TiSi6C7 [Imm2] by DFT (PBEsol) → shear modulus (Hill average) 134.5 GPa, Young's modulus (Hill average) 333.0 GPa, Poisson's ratio (Hill average) 0.238
Br₄ClCs₂HfI [I4mm] by PET-OMat-S+D3(BJ) (machine-learned potential) → shear modulus (Hill average) 5.91 GPa, Young's modulus (Hill average) 15.12 GPa, elastic constant C11 19.96 GPa, elastic constant C12 5.27 GPa, elastic constant C13 8.94 GPa, elastic constant C33 16.68 GPa
Au₅CuNi₃ [Fmm2] by SevenNet-0 (machine-learned potential) (remark: doubtful: it relaxed to a cell whose proportions differ from the given one's by over 8%) → shear modulus (Hill average) 20.45 GPa, Young's modulus (Hill average) 58.64 GPa, highest zone-centre vibration of the computed cell 183.4 cm⁻¹, energy of mixing from Au5Cu4 and Au5Ni4 in the I4/mmm structure 4.333 meV/atom, Poisson's ratio (Hill average) 0.434, longitudinal speed of sound in a polycrystal 3.423 km/s
LaIrRhSnP [P4/nmm] by PET-OMat-S (machine-learned potential) → shear modulus (Hill average) 58.68 GPa, Young's modulus (Hill average) 154.3 GPa, elastic constant C11 190.6 GPa, elastic constant C12 116.5 GPa, elastic constant C13 108.9 GPa, elastic constant C33 197.9 GPa